{"formula": "HfTi2N3", "sg": "P-3m1", "xc": "MACE-MPA-0 (machine-learned potential)", "elastic stiffness coefficient c44 [GPa]": 165.8, "Poisson's ratio from the Hill-averaged bulk and shear moduli": 0.254, "isotropic aggregate VP [km/s]": 7.324, "transverse elastic wave velocity in the polycrystal [km/s]": 4.206, "ΘD (elastic) [K]": 638.7}
{"formula": "rhombohedral LiNbO3", "sg": "#161", "xc": "PET-MAD-S 1.6 (machine-learned potential)", "elastic stiffness coefficient c44 [GPa]": 53.68, "Poisson's ratio from the Hill-averaged bulk and shear moduli": 0.257, "isotropic aggregate VP [km/s]": 6.412, "transverse elastic wave velocity in the polycrystal [km/s]": 3.667, "ΘD (elastic) [K]": 553.5, "measured": "C44 59.65 GPa (single crystal, 299 K), Poisson's ratio 0.25, longitudinal speed of sound 6570 m/s, transverse speed of sound 3600 m/s (single crystal, quasi-shear wave, about 5 deg from Z axis in Y-Z plane), Debye temperature 571 K (from elastic constants, niobium-rich crystal)"}
{"formula": "CrHf2CN2", "sg": "#156", "xc": "PET-OMat-S (machine-learned potential)", "elastic stiffness coefficient c44 [GPa]": 140.1, "Poisson's ratio from the Hill-averaged bulk and shear moduli": 0.243, "isotropic aggregate VP [km/s]": 6.020, "transverse elastic wave velocity in the polycrystal [km/s]": 3.507, "ΘD (elastic) [K]": 521.3}
{"formula": "Ag8OF3", "sg": "#164", "xc": "SevenNet-l3i5 (machine-learned potential)", "elastic stiffness coefficient c44 [GPa]": 19.89, "highest Γ-point phonon frequency of the simulation cell [1/cm]": 279.5, "Ag2F–Ag2O mixing energy (P-3m1 endmembers as reference) [meV per atom]": -9.192, "Poisson's ratio from the Hill-averaged bulk and shear moduli": 0.397, "isotropic aggregate VP [km/s]": 3.616, "transverse elastic wave velocity in the polycrystal [km/s]": 1.497}